Computed values

We ran transition-state theory on rev-vdW-DF2//r2SCAN+rVV10 (no better than guessing on published processes) on the initial uptake of tricarbonyl(trimethylenemethane)ruthenium after the inhibitor trimethoxy(propyl)silane (100 Pa; a full layer wherever it stays) on Si(100)-(2×1):H with one H per dimer atom versus amorphous SiO2 with 4.1 OH nm⁻² (precursor pressure of 10 Pa) (remark: this method missed its lab check on sticking probabilities; first steps on ideal surfaces, not a film's selectivity; one patch of a glass that a learned potential made; the reference surface relaxed to a lower form; the slab has a lower form; this approach missed its lab check on selectivity; uptake on H-terminated Si is rough) and found that its log10 of the uptake rate on hydrogen-terminated silicon relative to SiO2 at 150 °C is -8.9.